Calculated properties

[PET-OMAD-S (machine-learned potential)] Au₂SnTe₃ in Imm2, no. 44, (1 0 0) face, 4.6 Å thick: specific surface energy = 0.18 J/m2
[LDA] PbGe₃STe₃ in Pm, no. 6: electron band mass = 0.45 m_e
[PBE] AlNi, (110) film, about 10 Å thick, with W for the outermost Al (remark: doubtful): total magnetic moment per atom = 0.13 μB per atom
[PBEsol] matlockite-type PbFBr: calculated max. energy gap near E_F = 2.466 eV, calculated gap between the highest occupied and lowest unoccupied levels = 2.466 eV
[PBE+D3] Ge3N4 in I-43d, S substituting for N, 1 in 16: calculated max. energy gap near E_F = 0.869 eV, calculated gap between the highest occupied and lowest unoccupied levels = 0.000 eV
[PBEsol] Zn₄SnGeSi₂N₈ in P1, no. 1: electron band mass = 0.23 m_e
[PBE+D3(BJ)] InGaSSe in P3m1, neutral Se-on-S antisite (site 4 of 4), 48-atom cell, from the pure elements: formation energy E_f = 0.19 eV
[PBEsol] SrSnP, (001) slab, thickness ≈ 9 Å, indices referred to the ordered cell, Pb substituted for the outermost Sn: average DOS within approximately ±0.2 eV of the Fermi level = 0.568 states/eV per atom
[r²SCAN] titanium orthosilicate in P2, no. 3, substitutional In impurity at the Ti site (site 2 of 2), substituted fraction x = 1/6: total magnetic moment per cell = 1 Bohr magnetons, maximum atom-resolved spin moment = 0.138 Bohr magnetons
[PBE] GeSi₅N₈ in Pm, no. 6: calculated max. energy gap near E_F = 4.122 eV, calculated gap between the highest occupied and lowest unoccupied levels = 4.122 eV
[PW91] D019 Ti₃Sn in P6₃/mmc, no. 194: average DOS within approximately ±0.2 eV of the Fermi level = 1.033 states/eV per atom
[PBE] Ag3Zn3Ge2 in Pmm2, neutral Ag vacancy (site 1 of 2), 32-atom cell, from the pure elements: formation energy E_f = 0.28 eV